Calculations on the (11-20) surface of wurtzite InSb (P63mc) (4.6 Å thick) with PET-OMat-S+D3(BJ) (machine-learned potential) yield a specific surface energy of 0.46 J/m^2. Calculations on the (110) surface of Hf3TiC4 (P4/mmm) (4.5 Å thick) with GGA-PBEsol (remark: doubtful) yield an E_vac − EF of 3.36 eV. With LDA, we obtain for the (010) surface of Bi4AsTe4I (C2/m) (8.7 Å thick) an ionisation energy of 5.13 eV. Calculations on a neutral vacant Zn site (Va_Zn) in CdZnO2 (P-4m2) (supercell of 32 atoms) with r²SCAN (remark: doubtful) yield a total spin moment ms of the cell of 1.911 Bohr magnetons. With LDA, we obtain for P replacing Se (P_Se) in HfSSe (P2/m) (substituted fraction x = 1/8) a theoretical maximum bandgap in the neighbourhood of the Fermi energy of 0.282 eV and a theoretical occupied-unoccupied gap of 0.000 eV. Calculations on the (100) surface of NaLiAl2Se4 (C2221) (9.1 Å thick) with GGA-PBEsol yield an average nearest-neighbour interatomic distance of 2.485 angstrom, a film thickness t from the outermost nuclear positions of 9.145 angstrom and a shortest interatomic contact of 2.391 angstrom. Calculations on a neutral vacant W site (Va_W) (site 2 of 2) in W2MoN3 (Amm2) (supercell of 30 atoms) with LDA (remark: doubtful: the average over energy may be far from the value at the Fermi level itself, and can even change the other way) yield a mean density of states in a window of roughly ±0.4 eV centred on EF of 0.454 states/eV per atom. Calculations on Sn replacing Ga (Sn_Ga) in In3GaP4 (Amm2) (substituted fraction x = 1/4) with GGA-PBEsol yield a unit-cell edge length a of 4.119 angstrom, a b lattice parameter of 8.219 angstrom, a c lattice constant of 11.61 angstrom, a ⟨d⟩ from the doped site to its 4 NNs of 2.609 angstrom and a lattice volume change on a per-atom basis of 2.241 %.